| Compound | Symmetry | System | Method | Remark | ²⁷Al Fermi contact coupling A_iso [MHz] | ²⁷Al anisotropic hyperfine constant b (A∥ = a + 2b) [MHz] |
|---|---|---|---|---|---|---|
| w-AlN | - | Ti_Al–Y_Al, charge -1, spin 1, about Cs symmetry, nucleus: Al with 4 N at 1.85 to 1.92 Å, 2.87 Å from the atom with the most spin, mean of 2 alike | DD-PBE0 on HSE06 geometries | the isotropic part lacks core polarization | 5.62 | 0.43 |
| alpha-Al2O3 | R-3c | Cl on O's site next to Zr on Al's site, charge +1, spin 1/2, about C1 symmetry, nucleus: Al with 6 O at 1.84 to 2.00 Å, 3.46 Å from the atom with the most spin | r2SCAN on HSE06 geometries | the isotropic part lacks core polarization | 22.6 | 1.40 |